We ran r²SCAN on a (0 1 0) slab of Er3CoSi3 (erbium cobalt silicide) (C2/m, #12) (Er3CoSi3-terminated, with Er3CoSi3 beneath) and found that its displacement of surface erbium atoms away from the middle of the slab is 0.00 Å, its displacement of surface silicon atoms away from the middle of the slab is -0.01 Å and its displacement of surface cobalt atoms away from the middle of the slab is -0.23 Å.
When a (1 0 0) slab of Sr2Ni(PO4)2 (P2_1/c, #14) (terminated by half a layer of Sr2O2, with PO beneath, from the bulk band edges) is calculated with r2SCAN+U, the ionisation energy is 5.17 eV.
We ran r2SCAN+rVV10 with HSE06 band edges on C vacancy in C4H7ClN2Na2O4S (Imma) (site 8h at 0 0.18 0.28, in equilibrium with the phases into which the crystal would decompose) and found that its formation energy (EF = Eg/2) is 2.50 eV.
When a (0 1 0) slab of BaYF5 (barium yttrium fluoride) (C2/c, #15) (terminated by 2 F, with Ba beneath) is calculated with r²SCAN, the displacement of surface fluorine atoms away from the middle of the slab is -0.08 Å.
When a (10-11) slab of 4H-Ge (Ge-terminated, with Ge and Ge beneath) is calculated with r²SCAN, the calculated Eg(surface) is 0.00 eV.
When a (10-10) slab of NdAuIn intermetallic (P-62m, #189) (terminated by half a layer of NdAuIn, with In beneath) is calculated with r²SCAN, the surface energy σ is 1.21 J/m^2.
When a neutral O vacancy (Vac_O) in orthorhombic CaVO3 (Pnma, #62) (site 8d at 0.22 0.53 0.7, O-rich) is calculated with r2SCAN+U, the defect formation enthalpy ΔHf is 3.73 eV.
We ran r2SCAN with HSE06 band edges on O vacancy in Sr3MoO6 (P21/c) (site 4e at 0.18 0.05 0.28) (remark: further charges may be stable; From another starting structure this defect rearranged the whole cell, so a lower form exists, its energies are upper limits, and its levels may be wrong) and found that its E_ZPL (hole capture, initial charge +1) is 2.55 eV, its dFC (hole capture, initial charge state +1) is 0.86 eV, its mean phonon energy ħω for hole capture at q = +1 is 76 meV, its lower bound on the Huang–Rhys factor S for hole capture in charge state +1 is 11.3, its classical NMP hole-capture barrier (initial charge state +1) is 0.83 eV and its PL band maximum ħω_max for radiative capture of a VBM hole in charge state +1 is 1.69 eV.